First-principles data

titanium orthosilicate (Pnc2) | DFT (LDA) | mean electron mass: 2.22 m_e
Ba2TiSnO6 (barium titanium tin oxide) (Pmm2) | DFT (PBEsol) | mean electron mass: 0.35 m_e
Al1 Ga1 In1 S6 Sc1 (R3) | DFT (PBEsol) | mean electron mass: 0.39 m_e
Br1 Cs1 Ge1 I2 (Pmmm) | DFT (PBEsol) | mean electron mass: 0.19 m_e
Cd2 S1 Se1 (Pm), uniaxial strain ∥ [100]: -1.5% | DFT (PBE) | mean electron mass: 0.09 m_e
ScTeI, sheet | WC+SOC | mean electron mass: 0.70 m_e
O4 Si1 Sn1 (R-3m) | DFT (PBE) | mean electron mass: 0.53 m_e
cadmium tellurate (F-43m), at 1.5 gigapascals | r2SCAN+rVV10 | mean electron mass: 0.35 m_e
zinc-blende SiGe (F-43m), ε_biax = +1.5% in the (001) plane, all other strains zero | DFT (PBEsol) (remark: doubtful: the result may have an error that comes from the set-up or the analysis) | mean electron mass: 0.28 m_e
B1 Ga3 N8 Sb4 (Pm) | DFT (PBE) | mean electron mass: 0.72 m_e
Cl2 In1 Se2 Y1, two-dimensional structure | DFT (PBEsol) | mean electron mass: 0.50 m_e
KLaTi2O6 (potassium lanthanum titanium oxide) (Amm2) | DFT (PBEsol) | mean electron mass: 0.97 m_e